r²SCAN+rVV10 run on V5GeB2 in I4/mcm, no. 140 finished: magnetization M = 0.00 μB/atom
r²SCAN, with independent particles run on Sr2CuMnO3S in P4/nmm, no. 129 finished: imaginary refractive index k of the film at 248 nm = 0.91, refractive index n of the film at 248 nm = 2.33
Boltzmann equation in the hybrid HSE06+D3 run on V2O3(OH)2 in C2/m, temperature: 300 (remark: without scattering by spins) finished: mean phonon thermal conductivity at room temperature from Boltzmann transport with the HSE06 hybrid functional = 8.45 W/(m·K), smallest principal value of the HSE06 BTE lattice thermal conductivity tensor at room temperature = 3.70 W/(m·K), lattice thermal conductivity anisotropy ratio κ_max/κ_min at room temperature (BTE, HSE06) = 3.44
r²SCAN run on yttrium nickel germanide (Y4Ni3Ge) in Pmm2, no. 25 finished: rms electron velocity at the Fermi level = 3.05 10⁵ m/s, ωp,a = 3.25 eV, Drude plasma frequency for E ∥ b = 3.45 eV, plasma frequency ωp along c = 1.70 eV
Boltzmann equation in r²SCAN run on scheelite hafnium germanate finished: ratio of coherence conductivity κc to total lattice thermal conductivity κL at room temperature (BTE with the r2SCAN functional) = 3.00 %, κL anisotropy (max/min) at room temperature from the r²SCAN phonon BTE = 1.42, lattice thermal conductivity along the least conductive direction at room temperature (r2SCAN) = 9.70 W/(m·K), mean fractional phonon linewidth at room temperature from r²SCAN Boltzmann transport calculations = 1.10 %, isotropic average of the lattice thermal conductivity tensor at room temperature (Boltzmann transport, r2SCAN meta-GGA) = 12.45 W/(m·K)
r²SCAN run on V2B in I4/m, (310) surface finished: work function Φ = 4.14 eV
Meep, on r²SCAN with the gap of HSE06 run on GeSiS3 in P21/c, no. 14 finished: wire-grid polarizer extinction ratio at 193 nm = 31.9 dB, pass-axis transmittance of the wire grid at 193 nm = 25 %
r²SCAN run on rock-salt scandium monoarsenide finished: phonon-limited resistivity at room temperature along the most conductive direction (r2SCAN, with any spin-orbit correction) = 18.31 micro-ohm cm, weight resistivity due to phonon scattering (T = 300 K) = 88.7 μΩ cm g/cm³
r²SCAN run on Sc3MgRh4 intermetallic in R-3m, no. 166, (11-20)-oriented surface finished: work function Φ = 4.06 eV
r²SCAN run on lithium neodymium sulfide (LiNd2S3) in Immm, no. 71 finished: theoretical density = 4.75 g cm⁻³, formation energy with respect to competing phases = 22 meV per atom, density of states at the Fermi energy = 0.28 per eV per atom
r²SCAN run on MgZnSiTe4 (110) surface in I-4, no. 82 finished: surface energy per unit area = 0.52 J/m^2
r²SCAN+U run on magnesium nickel oxide (MgNi4O8) in R-3m, no. 166, (11-26)-oriented surface finished: surface energy per unit area = 1.46 J/m^2
LDA run on MoCr3 intermetallic in Cmcm, no. 63, (201)-oriented surface, no spin finished: surface energy per unit area = 3.60 J/m^2
LDA run on MgTc intermetallic in Pm-3m, no. 221 finished: formation energy from the elements = 0.70 eV atom⁻¹
phonons alone in r²SCAN, at 300 K run on Ti2InN MAX phase finished: electron MFP at room temperature (r²SCAN, incl. SOC correction if any) = 6.7 nm, phonon-limited electrical resistivity at room temperature = 33.65 micro-ohm cm
r²SCAN+rVV10, from the optical spectrum run on Pd2SbPo in P-6m2, no. 187 finished: ħω_p (Drude) = 6.14 eV
HSE run on zinc gallium oxide (Zn2Ga2O5) in R3m, no. 160, temperature: 300 finished: HSE06 κph(300 K) along the crystallographic c axis from the Peierls–Boltzmann equation = 8.54 W/(m·K)
r²SCAN run on La4P2Cl3 in P-3m1, no. 164 finished: relative width of the superconducting gap distribution on the Fermi surface in r2SCAN, with any spin-orbit coupling correction = 52 %, clean-limit London penetration depth (r2SCAN, with any spin-orbit correction) = 79 nm, ξ_clean (r²SCAN, incl. spin-orbit coupling correction, if any) = 463 nm, product λ⟨ω²⟩ of EPC constant and mean square phonon frequency in r2SCAN, with any SOC correction = 130 meV², logarithmic average phonon frequency ω_log in r2SCAN, including any spin-orbit correction = 12.8 meV
r²SCAN's bands fitted to HSE06's (with spin-orbit coupling) run on Na2MgGeO4 in Pc, no. 7 finished: HSE06+SOC band gap of the bands used = 5.16 eV
r²SCAN run on silver indium gallium telluride (Ag2InGaTe4) in I-4, no. 82 finished: lattice thermal conductivity κa at room temperature from r2SCAN BTE calculations = 1.73 W/(m·K), phonon thermal conductivity along b at room temperature from r²SCAN Boltzmann transport calculations = 1.73 W/(m·K), lattice thermal conductivity along [001] at room temperature obtained by solving the BTE with r2SCAN force constants = 1.64 W/(m·K), phonon mean free path at 50% cumulative lattice thermal conductivity at room temperature (BTE, r2SCAN) = 106.4 nm, direction-averaged phonon thermal conductivity of the isotopically pure crystal at room temperature from the Boltzmann transport equation with r2SCAN = 1.70 W/(m·K), 4-phonon to total scattering rate ratio for heat-carrying modes (phonon BTE, r2SCAN, 300 K) = 24.5 %
AMSET without the carriers' screening of phonons (r²SCAN's bands fitted to HSE06's, with spin-orbit coupling) run on CuAu-ordered silver indium disulfide finished: fraction of electron scattering due to polar phonons in the pure crystal at 600 K = 94 %, thermoelectric power factor (PF) anisotropy ratio, best/worst axis, with electron doping optimised for the best axis (AMSET, T = 600 K) = 1.1, peak n-type thermoelectric power factor S²σ at 600 K along the most favorable axis, from AMSET = 4.6 μW/(cm K²), AMSET n-type conductivity at 600 K for n = 10¹⁹ cm⁻³ = 139 S/cm, electron mobility at n = 10¹⁹ cm⁻³ and 600 K (AMSET) = 87 cm²/(V s)
Meep, on r²SCAN with the gap of HSE06 run on strontium iron oxide (Sr2FeO3) in Immm, no. 71 finished: wire-grid polarizer extinction ratio at 248 nm = 18.0 dB, pass-axis transmittance of the wire grid at 248 nm = 56 %
r²SCAN+rVV10 run on YTeBr in Pmmn, no. 59 finished: bulk modulus B0 = 24 GPa
HSE06, on the structure from r²SCAN+U, of the electrons alone, at long wavelengths run on Ba2La4CuPtO10 in Cmmm, no. 65 finished: birefringence = 0.057, index of refraction (n) = 2.156